Computed values

[diffusion Monte Carlo on cohesion (with LDA's fixed nodes, against r2SCAN)] high-temperature BaSiO3: change in cohesive energy on going from DFT to diffusion QMC = -0.04 eV/atom
[diffusion Monte Carlo on cohesion (with LDA's fixed nodes, against r2SCAN)] spinel MgAl2S4: change in cohesive energy on going from DFT to diffusion QMC = -0.04 eV/atom
[diffusion Monte Carlo on cohesion (with LDA's fixed nodes, against r2SCAN)] Sr4N2IBr (space group R-3m): change in cohesive energy on going from DFT to diffusion QMC = -0.04 eV/atom
[diffusion Monte Carlo on cohesion (with LDA's fixed nodes, against r2SCAN+rVV10)] Mg6Se5S (space group C2/m): change in cohesive energy on going from DFT to diffusion QMC = -0.18 eV/atom
[diffusion Monte Carlo on cohesion (with LDA's fixed nodes, against r2SCAN+rVV10)] YAlSe3 (space group Ama2): change in cohesive energy on going from DFT to diffusion QMC = -0.09 eV/atom
[diffusion Monte Carlo on cohesion (with LDA's fixed nodes, against r2SCAN)] orthorhombic YAlO3: change in cohesive energy on going from DFT to diffusion QMC = 0.01 eV/atom
[diffusion Monte Carlo on cohesion (with LDA's fixed nodes, against r2SCAN)] K2CaP2O6 (space group C2/m): change in cohesive energy on going from DFT to diffusion QMC = -0.03 eV/atom
[diffusion Monte Carlo on cohesion (with LDA's fixed nodes, against r2SCAN)] K3OCl (space group Pnma): change in cohesive energy on going from DFT to diffusion QMC = -0.01 eV/atom
[diffusion Monte Carlo on cohesion (with LDA's fixed nodes, against r2SCAN)] KH (space group Fm-3m): change in cohesive energy on going from DFT to diffusion QMC = 0.05 eV/atom
[diffusion Monte Carlo on cohesion (with LDA's fixed nodes, against r2SCAN)] SrAlSiH (space group P3m1): change in cohesive energy on going from DFT to diffusion QMC = -0.13 eV/atom
[diffusion Monte Carlo on cohesion (with LDA's fixed nodes, against r2SCAN)] β-SrCN2: change in cohesive energy on going from DFT to diffusion QMC = -0.10 eV/atom
[diffusion Monte Carlo on cohesion (with LDA's fixed nodes, against r2SCAN)] thortveitite (Sc2Si2O7) (space group C2/m): change in cohesive energy on going from DFT to diffusion QMC = -0.01 eV/atom